We ran HISS on a La_Zr center in m-ZrO₂ (net spin 1 μB at charge 0 and 0 μB at charge -1) (remark: the same atoms are lower as another defect; the host also self-traps holes; such values missed their lab check) and found that its vertical photoionization energy (hole release from charge 0) is 2.94 eV.

When a Pt_Ti center in rutile TiO₂ in No. 136 (net spin 2 μB at charge +2 and 1 μB at charge +1) is calculated with DD-r²SCAN (remark: the spin is unsure; depends on the cell's size; the host also self-traps holes; such values missed their lab check), the vertical photoionization energy (hole release from charge +2) is 1.50 eV.

When Bi on Ge's site next to S on Ge's site in diamond-cubic Ge in Fd-3m (net spin 1 μB at charge 0 and 0 μB at charge -1) is calculated with DD-r²SCAN (remark: it has rearranged away from the named sites; one charge is never the lowest (negative U); such values missed their lab check), the vertical photoionization energy (electron release from charge -1) is 0.36 eV and the vertical emission energy if radiative (hole capture at charge -1) is 0.34 eV.

We ran DD-r²SCAN on a C_Si center in beta-Si₃N₄ (net spin 1 μB at charge -3 and 0 μB at charge -4) (remark: one charge is never the lowest (negative U); it has rearranged away from the named sites; the same atoms are lower as another defect; an unsure charge correction; such values missed their lab check) and found that its vertical photoionization energy (electron release from charge -4) is 3.27 eV and its vertical emission energy if radiative (hole capture at charge -4) is 3.68 eV.

When S on O's site in beta-Ga2O3 in C2/m (on the O site with 3 Ga neighbours at a mean 1.91 Å, net spin 1 μB at charge +3 and 0 μB at charge +2) is calculated with HSE06 (remark: one charge is never the lowest (negative U); the host also self-traps holes; such energies were too low in their lab check), the vertical photoionization energy (hole release from charge +3) is 1.76 eV.

When a Ti_La center in A-La₂O₃ (net spin 1 μB at charge +2 and 0 μB at charge +1) is calculated with r2SCAN (remark: one charge would lose its carrier to a band; the host also self-traps holes; such energies were too low in their lab check), the vertical photoionization energy (hole release from charge +2) is 0.80 eV.

When the (v_O–Ge_Si) defect complex in alpha-quartz SiO₂ in No. 154 (net spin 0 μB at charge 0 and 1 μB at charge -1) is calculated with HISS (remark: the same atoms are lower as another defect; such values missed their lab check), the vertical photoionization energy (electron release from charge -1) is 3.26 eV and the vertical emission energy if radiative (hole capture at charge -1) is 5.71 eV.

When the (Hᵢ–v_Hf) defect complex in baddeleyite-type HfO₂ (net spin 0 μB at charge +1 and 1 μB at charge 0, in a metastable form at charge 0) is calculated with DD-r²SCAN (remark: a lower electronic state was found; the host also self-traps holes; such values missed their lab check), the vertical photoionization energy (hole release from charge +1) is 6.17 eV.

We ran HISS on a Si_Hf center in HfZrO₄ in No. 7 (net spin 0 μB at charge 0 and 1 μB at charge -1, in a metastable form at charge -1) (remark: it has rearranged away from the named sites; such values missed their lab check) and found that its vertical photoionization energy (electron release from charge -1) is 1.62 eV.

We ran r2SCAN on the (v_O–Hf_In) defect complex in bixbyite In₂O₃ (on the In site with 6 O neighbours at a mean 2.19 Å, net spin 0 μB at charge +3 and 1 μB at charge +2) (remark: the pair isn't bound at some charges; such energies were too low in their lab check) and found that its vertical photoionization energy (electron release from charge +2) is 0.73 eV.

We ran r2SCAN on an Os_Zn center in B4 ZnO (net spin 2 μB at charge +2 and 3 μB at charge +1, in a metastable form at charge +2) (remark: a lower electronic state was found; the spin is unsure; such energies were too low in their lab check) and found that its vertical photoionization energy (electron release from charge +1) is 1.03 eV and its vertical emission energy if radiative (hole capture at charge +1) is 0.23 eV.

We ran DD-r²SCAN on Sn on Al's site in rhombohedral LaAlO3 in R-3c (net spin 1 μB at charge 0 and 0 μB at charge -1) (remark: one charge is never the lowest (negative U); such values missed their lab check) and found that its vertical photoionization energy (electron release from charge -1) is 2.43 eV and its vertical emission energy if radiative (hole capture at charge -1) is 3.82 eV.

We ran HISS on an Alᵢ center in wurtzite AlN in No. 186 (net spin 1 μB at charge 0 and 0 μB at charge -1, in a metastable form at charge 0) (remark: such values missed their lab check) and found that its vertical photoionization energy (electron release from charge -1) is 2.17 eV, its vertical emission energy if radiative (hole capture at charge -1) is 4.45 eV and its vertical photoionization energy (hole release from charge 0) is 6.59 eV.

We ran r2SCAN on F on O's site in wurtzite BeO in P63mc (net spin 1 μB at charge 0 and 0 μB at charge -1) (remark: one charge is never the lowest (negative U); such energies were too low in their lab check) and found that its vertical photoionization energy (electron release from charge -1) is 4.34 eV and its vertical emission energy if radiative (hole capture at charge -1) is 4.22 eV.